Calculated properties

[HSE] elemental silicon, substitutional tantalum, charge -1, spin 1, about Td symmetry, nucleus: Si with 4 Si at 2.36 Å, 8.05 Å from the atom with the most spin, mean of 24 alike (remark: the isotropic part lacks core polarization): weakest principal silicon-29 hyperfine coupling = -0.81 MHz, ²⁹Si A-tensor principal component of second-largest magnitude = -0.86 MHz, largest-magnitude principal value of the ²⁹Si hyperfine tensor = -0.93 MHz
[HSE] quartz (silicon(IV) oxide) (P3_221), nitrogen-for-oxygen substitution complexed with a fluorine interstitial, charge +1, spin 1/2, about C1 symmetry, nucleus: Si with 3 O at 1.58 to 1.59 Å and 1 N at 1.85 Å, 1.85 Å from the atom with the most spin (remark: the isotropic part lacks core polarization): weakest principal silicon-29 hyperfine coupling = 22.7 MHz, ²⁹Si A-tensor principal component of second-largest magnitude = 23.0 MHz, largest-magnitude principal value of the ²⁹Si hyperfine tensor = 23.5 MHz
[HSE] 4H-SiC (P63mc), As on Si's site next to interstitial O, 4H polytype, charge 0, spin 1/2, on the quasi-cubic site of Si, about C1 symmetry, nucleus: Si with 1 O at 1.63 Å and 3 C at 1.85 to 1.87 Å, with the most spin (remark: this charge is never the stable one; probably depends on the cell's size; the isotropic part lacks core polarization): weakest principal silicon-29 hyperfine coupling = -92.2 MHz, ²⁹Si A-tensor principal component of second-largest magnitude = -92.6 MHz, largest-magnitude principal value of the ²⁹Si hyperfine tensor = -150 MHz
[HSE] zinc-blende SiGe (F-43m), interstitial C, an ordered alloy, charge +1, spin 1/2, about C2v symmetry, nucleus: Si with 4 Ge at 2.38 to 2.40 Å, 5.39 Å from the atom with the most spin, mean of 4 alike (remark: sensitive to the k-mesh; rough, as it's sensitive to the k-mesh; the isotropic part lacks core polarization): weakest principal silicon-29 hyperfine coupling = -6.76 MHz, ²⁹Si A-tensor principal component of second-largest magnitude = -7.20 MHz, largest-magnitude principal value of the ²⁹Si hyperfine tensor = -12.0 MHz
[HSE] sinoite (disilicon dinitride oxide), iron-for-silicon substitution, charge +1, spin 3/2, about C1 symmetry, nucleus: Si with 1 O at 1.61 Å and 3 N at 1.71 to 1.75 Å, 3.04 Å from the atom with the most spin (remark: the ground state is unsure; the isotropic part lacks core polarization): weakest principal silicon-29 hyperfine coupling = -6.82 MHz, ²⁹Si A-tensor principal component of second-largest magnitude = -7.26 MHz, largest-magnitude principal value of the ²⁹Si hyperfine tensor = -9.77 MHz
[HSE] beta-trisilicon tetranitride, arsenic-for-silicon substitution, charge 0, spin 1/2, about Cs symmetry, nucleus: Si with 4 N at 1.72 to 1.74 Å, 5.87 Å from the atom with the most spin, mean of 2 alike (remark: this charge is never the stable one; the isotropic part lacks core polarization): weakest principal silicon-29 hyperfine coupling = -9.72 MHz, ²⁹Si A-tensor principal component of second-largest magnitude = -9.75 MHz, largest-magnitude principal value of the ²⁹Si hyperfine tensor = -11.7 MHz